Simulation summary

According to PBEsol, AgAuN4Te2 (P-1) (+1.5% uniaxial strain along [010], other dimensions held) (remark: doubtful: a control may not isolate what it is meant to, or may not be quite as described) has a computed smallest valence-to-conduction band gap at the same k-point of 0.896 eV.

According to LDA, rhombohedral B₂PBi (R3m) (same cell size and shape as B₂PSb) has a N(E) within ~0.2 eV of E_F of 0.051 states/eV per atom.

According to LDA, tetragonal Al₂STe₂ (I4₁md) has a lowest optical phonon frequency at Γ (imaginary shown as negative) of 36.49 1/cm.

At the r²SCAN level, Ti6GeSi (P-6m2) shows a volume per atom of 16 Å3/atom.

In experiments on unstrained Ba3V2O8 (R-3m), the static permittivity is 11 (ceramic, microwave frequency, sintered at 1600 C). According to r²SCAN, rhombohedral Ba₃V₂O₈ (R3̄m) (-1% equibiaxial strain in (0001)) has a total (electronic + ionic) dielectric constant of 18.

According to HSE12s, hexagonal Sc₂AlN (P6₃/mmc) has an elastic stiffness constant C33 of 253.3 GPa, an elastic stiffness constant C44 of 87.13 GPa, a Poisson's ratio ν_H in the Hill approximation of 0.196, a speed of sound (longitudinal, polycrystalline) of 8.411 km/s, a transverse elastic wave velocity in the polycrystal of 5.172 km/s and an elastic-constant Debye temperature T_D of 674.0 K.

At the PET-OMAD-S (machine-learned potential) level, In3Al2AsSb4 (R3m) shows a formation energy per atom of -0.1 eV/atom.

At the HSE06 level, KTlPb2Cl6 (R3) shows a computed E_g of 3.8 eV.